Simulation summary

wurtzite GaN in P6$_{3}$mc, F$_\text{i}$–Ge$_\text{Ga}$ pair, charge 0, Cs symmetry
functional: HSE06 at r²SCAN's lattice
remark: further local modes may be missing
F–Ge bond length at the defect: 1.946 angstrom